DFT results

According to r²SCAN+rVV10, the ligand transfer O* + COCl2 → O-COCl* + Cl*, which hands Cl to a top Hf atom (originally bonded to 6 O) on bare monoclinic HfO2(-111) (1.31 nm² cell) (remark: the saddle may be that of another motion) has a transition-state Bader charge of the reacting Hf atom of 2.70 e, a transition-state Bader charge of the reacting O atom of -1.24 e, a transition-state Bader charge of the reacting C atom of 1.41 e and a transition-state Bader charge of the reacting Cl atom of -0.16 e.